Simulation summary

Bi1 Cs1 Hg3(130) slab in Cmcm, orthorhombic by r2SCAN+rVV10 → surface energy 0.4 J/m2
Hg1 Mg2 Se5 Zn2 in I-4m2, tetragonal by r2SCAN → lattice thermal conductivity along a at 300 K by the Boltzmann equation in r2SCAN 2.91 W/(m K), lattice thermal conductivity along b at 300 K by the Boltzmann equation in r2SCAN 2.91 W/(m K), lattice thermal conductivity along c at 300 K by the Boltzmann equation in r2SCAN 0.79 W/(m K), free path beyond which half of the heat is carried at 300 K by the Boltzmann equation in r2SCAN 13.0 nm, mean lattice thermal conductivity with one isotope of each element at 300 K by the Boltzmann equation in r2SCAN 2.29 W/(m K), share of the heat-carrying phonons' scattering that is by four-phonon collisions at 300 K by the Boltzmann equation in r2SCAN 29.0 %
Cr1 O6 Tb1 Te1 in P-31c, trigonal by r2SCAN+U (remark: 4f levels left out) → calculated least direct gap 3.35 eV
As1 Pd1 Se1 in P213, cubic by r2SCAN, intrinsic part, bands filled at 300 K → spin Hall conductivity in r2SCAN with the spin along its own flow 38 ħ/e S/cm, spin Hall conductivity in r2SCAN 130 ħ/e S/cm
Hf1 O8 Zr3 in I-42m, tetragonal by HSE06 → calculated band gap 5.8 eV
Fe6Ga5 in C2/m, (31-1) surface by r2SCAN → surface energy 1.7 J/m2
Zn3BeS4 in I-42m, temperature: 300 by Boltzmann equation in the hybrid HSE06 → mean lattice thermal conductivity in HSE06 at 300 K 18.61 W/(m K), lattice thermal conductivity in its worst direction at 300 K by the Boltzmann equation in HSE06 18.10 W/(m K), ratio of the best direction's lattice thermal conductivity to the worst's at 300 K by the Boltzmann equation in HSE06 1.09, mean width of the phonons, as a share of their frequency, at 300 K by the Boltzmann equation in HSE06 0.74 %, share of the lattice thermal conductivity that is tunnelling between modes at 300 K by the Boltzmann equation in HSE06 0.54 %
C3 Ga2 Ta5(01-12) slab in R-3m, rhombohedral by r2SCAN → surface energy 2.1 J/m2
O6 Sc1 Y3 in R-3, rhombohedral by r2SCAN → lattice thermal conductivity along a at 600 K by the Boltzmann equation in r2SCAN 6.17 W/(m K), lattice thermal conductivity along b at 600 K by the Boltzmann equation in r2SCAN 6.17 W/(m K), lattice thermal conductivity along c at 600 K by the Boltzmann equation in r2SCAN 5.55 W/(m K), free path beyond which half of the heat is carried at 600 K by the Boltzmann equation in r2SCAN 40.8 nm, mean lattice thermal conductivity with one isotope of each element at 600 K by the Boltzmann equation in r2SCAN 5.96 W/(m K), share of the heat-carrying phonons' scattering that is by four-phonon collisions at 600 K by the Boltzmann equation in r2SCAN 4.4 %
MgCdGe2P4 in I-4, temperature: 600, carriers: electrons, doping: 19 by r2SCAN → mobility of electrons at 600 K by AMSET along the second-best axis 85 cm²/(V s), share of polar phonons in the pure crystal's scattering of electrons at 600 K 91 %, rate at which polar phonons scatter electrons in the pure crystal at 600 K 37.0 per ps, mobility with 10¹⁹ electrons per cm³ at 600 K by AMSET 60 cm²/(V s), conductivity with 10¹⁹ electrons per cm³ at 600 K by AMSET 96 S/cm, peak power factor with electrons at 600 K by AMSET along the best axis 51.3 μW/(cm K²)
Co1 O6 Te1 Zn2 in C2/c, monoclinic by r2SCAN+U → density 5.97 g/cm³, energy above competing phases -17 meV/atom
Rh4SnSb12 in Im-3, (301) surface by r2SCAN → surface energy 0.8 J/m2